Q: What does PBE give for NbVAs4 (Cm)?
A: The calculated band gap is 0.00 eV.

Task: estimate the HSE06@PBE result for a (001)-oriented alpha-cristobalite silica surface (P4_32_12) (film thickness 7.0 Å).
Answer: calculated band gap 5.48 eV
As measured, bulk SiO2 (α-quartz, P3121) has a band gap of 8.9 eV.